## Ag2MnSnS4 (silver manganese tin sulfide) (I-4)
r²SCAN, for one domain at 0 K results
magnitude of d33 along [001]: 0.0 pC/N

## Y3GaO6 (yttrium gallium oxide) (Cmc2_1)
r²SCAN, for one domain at 0 K results
magnitude of d33 along [001]: 1.1 pC/N

## Cd5OS4 (Cmc2_1)
r²SCAN+rVV10, for one domain at 0 K results
magnitude of d33 along [001]: 15.7 pC/N

## V3MoO6 (vanadium molybdenum oxide) (R3)
r²SCAN+U+rVV10, for one domain at 0 K results
magnitude of d33 along [001]: 1.2 pC/N

## AlSiCN (P3m1)
r²SCAN, for one domain at 0 K results
magnitude of d33 along [001]: 2.6 pC/N

## GaMoO4 (gallium molybdenum oxide) (I4_1md)
r²SCAN+U, for one domain at 0 K results
magnitude of d33 along [001]: 7.4 pC/N

## ZnGaPS (R3m)
r²SCAN, for one domain at 0 K results
magnitude of d33 along [001]: 0.0 pC/N

## GeSi7 (P-43m)
r²SCAN, for one domain at 0 K results
magnitude of d33 along [001]: 0.0 pC/N